Task: estimate the DFT-PBEsol result for N at the O position in AuBaO2 in #194 (1 in 16).
Answer: electronic DOS in a window of about ±0.4 eV centered on the Fermi energy 1.062 states/eV per atom